According to TASK, near-interface N_O in an a-Al2O3/a-In3GaZn2O8 stack (layer: amorphous In3GaZn2O8, distance from interface 1: 0.1 Å, bonded atoms: 1 Al + 1 Ga + 1 In) (remark: one site in one model; a metastable level in HSE06; the glass itself may hold the carrier; includes a wider rearrangement of the stack; an unsure charge correction; its depth differs with its charge; the same calculation in HSE06 missed its lab check) has an Et − Ev (+3/+2), a-In3GaZn2O8 of 1.79 eV.

According to r²SCAN, near-interface Ga_Hf in an a-HfO2/a-In3GaZn2O8 stack (z = 5.8 Å into a-HfO2 (z = 0 at interface 1), bonding neighbors: 6 O) (remark: one site in one model; one charge is only metastable; the same calculation in HSE06 missed its lab check) has an Et − Ev (0/-1), a-In3GaZn2O8 of -0.35 eV.